Computed values

We ran non-spin-polarized r²SCAN+rVV10//rev-vdW-DF2 in VASP on CHCHCC* → C2H2* + C2* on Mo(111) (remark: the same calculation in rev-vdW-DF2 missed its lab check; these minima needn't be the lowest) and found that its forward energy barrier measured from the nearest reactant-side minimum along the reaction path is 0.555 eV and its E_TS − E(local minimum just after the TS) is 0.816 eV.